With r2SCAN+rVV10, we obtain for Pt4BaSi6P6 [#148] a magnetization M of 0.0 μB per atom.
With DFT-r2SCAN, we obtain for Al2ZnHf [#123] a magnetization M of 0.0 μB per atom.
Calculations on LiGaTi2O6 [C2/m] with DFT-r2SCAN yield a magnetization M of 0.0 μB per atom.
Calculations on AlAuSiTe4 [#82] with HSE06+D3 yield a magnetization M of 0.0 μB per atom.